- Hf2VSnS8 [P2/m], sheet, 1 layer: rVV10 density of states within about 0.2 eV of the Fermi level 0.293 states/eV per atom, spin polarisation near the Fermi level 98.18 %, largest spin moment on one atom 1.006 μB
- S2 Sc5(001) slab [C2/c], film thickness 12.4 Å: PBEsol density of states within about 0.2 eV of the Fermi level 1.221 states/eV per atom
- Zr2Ge [I4/mcm], (101) surface, 10.4 Å film: HSE06 density of states within about 0.2 eV of the Fermi level 0.422 states/eV per atom
- As2 La1 U1(110) slab [P4/mmm], film thickness 8.8 Å: PBEsol density of states within about 0.2 eV of the Fermi level 2.009 states/eV per atom, spin polarisation near the Fermi level 80.06 %, largest spin moment on one atom 2.176 μB
- Hf2 N4 Sc3 [C2/m]: r2SCAN+SOC density of states within about 0.2 eV of the Fermi level 0.306 states/eV per atom
- Mg2 Y3 [P4/mmm]: PBEsol density of states within about 0.2 eV of the Fermi level 1.305 states/eV per atom, shear modulus (Hill average) 21.87 GPa, Young's modulus (Hill average) 55.97 GPa, elastic constant C11 58.46 GPa, elastic constant C12 33.85 GPa, elastic constant C13 36.73 GPa
- CaNbB4, (11-20) film, about 8 Å thick: TASK density of states within about 0.2 eV of the Fermi level 0.317 states/eV per atom
- Co1 Ge1 Zr1(001) slab [P4/nmm], film thickness 12.8 Å: LDA density of states within about 0.2 eV of the Fermi level 0.868 states/eV per atom
- BaGa2Ge2 [Cmcm], (010) surface, 10.7 Å film: optB88-vdW density of states within about 0.2 eV of the Fermi level 0.355 states/eV per atom
- BaInGe [P3m1]: LDA density of states within about 0.2 eV of the Fermi level 0.473 states/eV per atom, mean Fermi velocity 5.502 10⁵ m/s
- Co2 Ge2 Zr1(100) slab [I4/mmm], film thickness 5.7 Å: HSE06 density of states within about 0.2 eV of the Fermi level 0.541 states/eV per atom
- Ti4Ni2P3 [Amm2], (010) surface, 5.4 Å film: HSE06 density of states within about 0.2 eV of the Fermi level 0.649 states/eV per atom
- Al1 Au1 Ti1 [P-6m2]: r2SCAN density of states within about 0.2 eV of the Fermi level 0.699 states/eV per atom, mean Fermi velocity 3.414 10⁵ m/s
- As1 Cr2(001) slab [P4/nmm], film thickness 18.7 Å: PBEsol (remark: doubtful) density of states within about 0.2 eV of the Fermi level 0.671 states/eV per atom, spin polarisation near the Fermi level -14.27 %, largest spin moment on one atom 1.899 μB
- Fe1 Ta1 [Pm-3m]: r2SCAN density of states within about 0.2 eV of the Fermi level 0.631 states/eV per atom, mean Fermi velocity 5.055 10⁵ m/s, spin polarisation near the Fermi level 66.92 %, largest spin moment on one atom 1.461 μB, orbital moment of the most magnetic element 0.037 μB
- Au1 Pt2 Zn3(110) slab [P4/mmm], film thickness 8.0 Å: r2SCAN (remark: doubtful) density of states within about 0.2 eV of the Fermi level 0.326 states/eV per atom
- Ag5 Ca1 La4 [P4/mmm]: r2SCAN density of states within about 0.2 eV of the Fermi level 0.835 states/eV per atom
- Ni1 Si2 Sr1, film, in (11-20) orientation,, ca. 10 Å thick, in the ordered crystal's own setting, outermost Ni sites occupied by Ir: HSE06 density of states within about 0.2 eV of the Fermi level 0.336 states/eV per atom
- Ni1 Ru1 Si3 W1(11-20) slab [R3m], film thickness 7.8 Å: PBEsol density of states within about 0.2 eV of the Fermi level 0.504 states/eV per atom
- Nb2 Si2 W1(100) slab [P4/mbm], film thickness 9.8 Å: HSE12s density of states within about 0.2 eV of the Fermi level 0.426 states/eV per atom
- C1 Hf2 N2 Nb2(100) slab [Imm2], film thickness 8.8 Å: r2SCAN density of states within about 0.2 eV of the Fermi level 0.427 states/eV per atom
- Pd1 Ta8 [I4/mmm]: HISS density of states within about 0.2 eV of the Fermi level 0.578 states/eV per atom
- Co1 Pt5 [Cmmm]: r2SCAN+rVV10 density of states within about 0.2 eV of the Fermi level 0.925 states/eV per atom, spin polarisation near the Fermi level -12.74 %, largest spin moment on one atom 2.328 μB
- Ag1 Ga5 Mg4(101) slab [P4/mmm], film thickness 6.0 Å: HSE06 (remark: doubtful) density of states within about 0.2 eV of the Fermi level 0.265 states/eV per atom